DFT results

## GaN (gallium(III) nitride) in P63cm, No. 185
r²SCAN results
density: 4.46 g/cm³
energy above competing phases: 288 meV/atom
cohesive energy: 4.18 eV/atom
experimental value: GaN (hexagonal, P63mc): density 6.1 g/cm³ (293 K); GaN (wurtzite, P63mc): cohesive energy 4.53 eV per atom

## K2Cr3Hf4Si3O24 in C2
r²SCAN results
density: 4.10 g/cm³
energy above competing phases: 62 meV/atom
cohesive energy: 6.12 eV/atom

## CuNb2C MAX phase
GGA-PBEsol results
density: 7.93 g/cm³
energy above competing phases: 178 meV/atom
states at Fermi level: 0.74 per eV per atom

## FeCd3Se4 in Pmm2, No. 25
r²SCAN results
density: 5.42 g/cm³
energy above competing phases: 44 meV/atom
cohesive energy: 2.88 eV/atom

## VSn5O3 in P21, No. 4
r²SCAN results
density: 5.35 g/cm³
energy above competing phases: 131 meV/atom
cohesive energy: 4.35 eV/atom
states at Fermi level: 0.02 per eV per atom

## Ag in C2/m
r²SCAN results
density: 10.26 g/cm³
energy above competing phases: 27 meV/atom
cohesive energy: 2.84 eV/atom
states at Fermi level: 0.26 per eV per atom
experimental value: Ag (Fm-3m): cohesive energy 2.96 eV per atom (at 0 K); Ag (cubic, Fm-3m): density 10.49 g/cm³

## ordered Sn0.2Ge0.8Te in Cm, No. 8
r2SCAN+rVV10 results
density: 6.19 g/cm³
energy above competing phases: 29 meV/atom
cohesive energy: 3.31 eV/atom

## TiMg4N4 in P-1, No. 2
r²SCAN results
density: 3.13 g/cm³
energy above competing phases: 34 meV/atom
cohesive energy: 4.58 eV/atom